| Compound | Case | Functional | Remark | Result |
|---|---|---|---|---|
| Si(100)-(2×1)-H with singly H-terminated dimer atoms | reaction Si-H* + Si2Cl6 → Si-Si(SiCl3)Cl2* + HCl (ligand exchange on a hydrogen-ended surface; SiCl3 = trichlorosilyl), cell cross-section 1.18 nm² parallel to the surface | RPBE//r²SCAN+rVV10 | not checked against measurements | adsorption energy before reaction (negative if bound) 0.56 eV; overall reaction energy, from separated reactants to separated products 1.09 eV; reaction energy ΔE, separated reactants → separated products, at the most favorable site found 0.99 eV; energy change from separated reactants to products still adsorbed on the surface 1.70 eV; product desorption energy -0.61 eV |
| α-cristobalite SiO2(101) surface with 4.9 single silanols/nm² | etch step (*O)3GeF + HCl(g) → (*O)2GeClF + *OH (HCl breaking the Ge-O back bond; Ge in place of the reacting Si atom), computational cell spanning 1.63 nm² in the surface plane | HSE06-D3(BJ)//r²SCAN+rVV10 | not checked against measurements | reactant adsorption energy (negative if bound) -0.29 eV; E(product) − E(separated reactants) 0.04 eV; ΔE_r for the best of the sites examined (separated reactants to product) -0.37 eV |